Calculated properties

Task: estimate the DD-PBE0 on HSE06 geometries result for a Be–C defect pair (BeAl–CN) in aluminum nitride (AlN) (charge -1, spin 1/2, about C3v symmetry, nucleus: N with 4 Al at 1.88 to 1.93 Å, 3.02 Å from the atom with the most spin, mean of 3 alike).
Answer: isotropic ¹⁴N hfcc 6.06 MHz, ¹⁴N anisotropic hyperfine constant b (A∥ = a + 2b) 1.70 MHz, ¹⁴N NQCC 0.08 MHz and site spin magnetisation (Voronoi-cell integration) 0.031 electrons

Task: estimate the LAK on r2SCAN geometries result for an O atom (of a hydroxyl; neighbours Ga at 1.91 Å (which has 4 O), Zn at 2.06 Å (4 O), Zn at 2.15 Å (4 O); H at 0.980 Å; 0.98 Å from the defect) at interstitial H (charge -1; as a hydroxyl; nearest metals Ga at 2.4 Å, Zn at 2.4 Å, Zn at 2.5 Å, Zn at 2.6 Å and Zn at 2.7 Å) in amorphous Ga-Zn-O with Ga:Zn = 1:2 (remark: such values missed their lab check; a learned potential made the glass; metals trap two of the electrons, and in HSE06 such forms are almost never as stable as charge +1).
Answer: nuclear quadrupole coupling constant C_Q of ¹⁷O -5.70 MHz and asymmetry parameter η of the electric field gradient tensor 0.74